## amorphous InGaZnO₄ (a-InGaZnO₄), O atom (bonded to 2 In and 2 Zn; 3.81 Å from the defect) at interstitial H (charge +1; as a hydroxyl; nearest metals Zn at 2.2 Å, In at 2.5 Å, In at 2.6 Å, Ga at 2.6 Å and In at 2.7 Å)
HSE06 on r2SCAN geometries results
remark: such values missed their lab check; a learned potential made the glass
¹⁷O quadrupolar coupling constant C_Q: -3.32 MHz